Calculated properties

With EAM (force field), we obtain for AgCu2Al2 (P3m1) (remark: without LO-TO splitting) a top zone-centre optical mode of 295 cm^-1.

Calculations on ZrSnTe4 (P3m1) with vdW-DF3-opt1 yield an atomic volume of 31.0 A^3/atom.

With PET-OMat-S (machine-learned potential), we obtain for NbPtRu2 (P4/mmm) a formation enthalpy of -0.37 eV per atom.

With LDA, we obtain for IrRuSe6Sr (P312) a DOS within ~0.2 eV of EF of 0.443 states/eV per atom.

Calculations on Be3Hg2S6Zn (P3m1) with PET-OMAD-S (machine-learned potential) yield a Hill shear modulus of 35.18 GPa, a Young's modulus (Voigt–Reuss–Hill average) of 91.00 GPa, an elastic stiffness c11 of 107.1 GPa, an elastic stiffness c12 of 48.06 GPa, an elastic stiffness c13 of 44.65 GPa and an elastic stiffness c33 of 188.8 GPa.

With r2SCAN, we obtain for Ag2PbS4Zn (I-42m) (at 3 gigapascals) (remark: without LO-TO splitting) a top zone-centre optical mode of 318 cm^-1.

Calculations on Al3In3Mn2Ru4 (I4/mmm) with r2SCAN yield a crystallographic density Dx of 8.499 g cm⁻³ and an avg. NN distance at the Ru site (12 neighbors) of 2.832 Å.

With PBEsol, we obtain for BeTe2Zn (Pmn21) a lowest zone-center optical phonon frequency (negative if imaginary) of 50.78 cm^-1, an average electronic part of the relative permittivity of 8.272, a lattice thermal conductivity (κxx + κyy + κzz)/3 at 300 K of 17.81 W/mK, an average lattice thermal conductivity of the isotopically pure crystal at 300 K of 18.94 W/mK and a n_avg (long-wavelength limit, mean over directions) of 2.876.

With PET-MAD-S 1.6 (machine-learned potential), we obtain for beta-BeO (-1% uniaxial strain parallel to [110]) (remark: without LO-TO splitting) a top zone-centre optical mode of 996 cm^-1. As measured, unstrained BeO (bromellite, P63mc) has a highest zone-centre phonon of 1097 cm⁻¹ (Raman).

Calculations on LiAgCu (Imm2) (on the lattice of AuAgCu) with r2SCAN yield a mean nearest-neighbor separation of 2.720 Å and an avg. NN distance at the Li site (12 neighbors) of 2.817 Å.

Calculations on HfVB4 (Pmma) (2 + 2 superlattice) with PBEsol yield a λ of 0.522 and a 300 K electron mean free path of 5.325 nm.

Calculations on SbGaSe2Te (Cm) with LDA yield a calculated band gap Eg of 0.00 eV.

Calculations on Cs2MgPbS4 (I-42m) with HSE06 yield a highest Gamma-point phonon wavenumber of the calculated cell of 333.6 cm^-1.

Calculations on In3NSb2 (P3m1) with r2SCAN yield a crystallographic density Dx of 5.932 g cm⁻³, a mean nearest-neighbor separation of 2.506 Å, a lattice parameter a of 4.253 Å, a lattice constant c of 10.76 Å and an avg. NN distance at the N site (4 neighbors) of 2.409 Å.

With r²SCAN+D3(BJ), we obtain for BrI2La (Cmcm) an atomic volume of 37.3 A^3/atom.

Calculations on B2NAs (P-4m2) (+1.6% uniaxial strain along [001], other dimensions held) with GFN1-xTB (tight binding) yield a calculated minimum direct energy gap of 2.304 eV.

Calculations on Fe2Gd2Mn (Immm) with PBEsol yield an atomic volume of 17.0 A^3/atom.

With PBEsol, we obtain for I6SrTh (R-3) an atomic volume of 44.9 A^3/atom.

With LDA, we obtain for SbSe3Te2 (Pm) (remark: doubtful: it includes the strain energy of another functional's geometry) a formation enthalpy of -0.04 eV per atom.

Calculations on Rh7W (Fm-3m) with SCAN yield a formation enthalpy of -0.12 eV per atom.

With PET-OMat-S (machine-learned potential), we obtain for Hg2Pb3Se3Te2 (Cm) a lowest zone-center optical phonon frequency (negative if imaginary) of 17.81 cm^-1.

Calculations on Br2GdH (P63/mmc) with rVV10 yield an atomic volume of 22.9 A^3/atom.

With r2SCAN, we obtain for IrMnO3 (R-3) (remark: not the ground state) a lowest zone-center optical phonon frequency (negative if imaginary) of 153.5 cm^-1.

Calculations on Ta3Ir5 (Amm2) with PBEsol yield a calculated band gap Eg of 0.00 eV.

With TASK, we obtain for Al3AsSb2 (I-4m2) a me* of 0.26 m_0.

With HSE06, we obtain for Al8LaZn3 (P3m1) (with the lattice vectors of Mg3LaAl8) a calculated band gap Eg of 0.00 eV.

With r²SCAN+D3(BJ)-ATM, we obtain for Ti3Cu4 (I4/mmm) (+2% biaxial strain in the (001) plane, other dimensions held) a magnetization M of 0.06 μB/atom.

Calculations on Au2Ta (I4/mmm) with HSE06 yield a DOS within ~0.2 eV of EF of 0.481 states/eV per atom and an average Fermi velocity of 5.098 10⁵ m/s.

With optB88-vdW, we obtain for CdI2-type S2Si a calculated minimum direct energy gap of 2.049 eV.

With vdW-DF3-opt1, we obtain for BiInO4 (Cmmm) (biaxial ε∥ = +1.5%, (001) plane) an energy relative to the unstrained structure of 3.629 meV per atom and a mean biaxial stress (tension positive) of 2.984 GPa.

Calculations on Th2NSbO (P3m1) (on the lattice of Th2NAsO) with PBEsol (remark: doubtful: the gap is so narrow that the bands may be crossed or inverted) yield a calculated band gap Eg of 0.07 eV.

Calculations on Cl2I2PbTl2 (Cm) with PBEsol yield an average bond length from I to its 4 closest atoms of 3.311 Å and an average bond length from Cl to its 4 closest atoms of 3.093 Å.